Simulation summary

crystal & case & method & remark & mean reaction energy per molecule [eV] \\
\hline
bare W(110) & full inhibitor layer of benzenethiol (bound by PhSH → C6H5S* + ½ H2), 1.48 nm² cell, 2.0 molecules per nm² & RPBE//r²SCAN+rVV10 & r2SCAN+rVV10 missed its lab check on layers' densities and losses & -2.30 \\
amorphous HfO2 with 6.7 OH per nm² & full inhibitor layer of CF3C2H4SH (bound by CF3C2H4SH + OH* → C3H4SF3* + H2O), 1.19 nm² cell, 3.3 molecules per nm² & r²SCAN+rVV10 & this method missed its lab check on layers' densities and losses; one patch of a glass that a learned potential made & -0.15 \\
clean (0001) surface of ruthenium & full inhibitor layer of benzenethiol (bound by PhSH → C6H5S* + ½ H2), 1.57 nm² periodic slab, molecular surface concentration 1.9 nm⁻² & rev-vdW-DF2//r²SCAN+rVV10 & r2SCAN+rVV10 missed its lab check on layers' densities and losses & -3.95 \\
bare (100) face of TiN & full inhibitor layer of phenylphosphonic acid (bound by PhPO3H2 → PC6H6O3* + ½ H2), 1.78 nm² periodic slab, molecular surface concentration 4.5 nm⁻² & rev-vdW-DF2//r²SCAN+rVV10 & r2SCAN+rVV10 missed its lab check on layers' densities and losses; its electronic state is in doubt & -3.04 \\